DFT results

r2SCAN, averaged at 300 K gives KLiZnS2 (P3m1, No. 156) a mean hole mass of 1.61 mₑ.